Simulation summary

1. Pa-3 PdSb2 (100)/R-3m YOF (0001) junction: r2SCAN+rVV10 minimum distance across the interface d_min 2.87 angstrom, interface dipole Δ 0.128 eV
2. Fm-3m Ir (100)/P4/nmm LiOH (001) junction: r2SCAN+rVV10 minimum distance across the interface d_min 2.12 angstrom, interface dipole Δ 3.05 eV
3. P42/nmc Nb4O5(100) on Fm-3m BaO(100): r2SCAN+rVV10 minimum distance across the interface d_min 1.94 angstrom
4. P4_2/mnm IrO2 (100)/I4_1/amd HfSiO4 (101) junction: r2SCAN+rVV10 minimum distance across the interface d_min 2.09 angstrom, interface dipole Δ 2.05 eV